Simulation summary

According to r2SCAN, a Ge atom occupying an As lattice site (GeAs) in Ca₃AsClBr₂ (P4/mmm) (site fraction 1/4) has a substitution energy of 2.98 eV.
At the HSE06 level, a Li atom occupying a Ce lattice site (LiCe) in CeFe₂P₂ (I4/mmm) (site fraction 1/5) (remark: doubtful: it includes the strain energy of another functional's geometry) shows a substitution energy of 2.91 eV.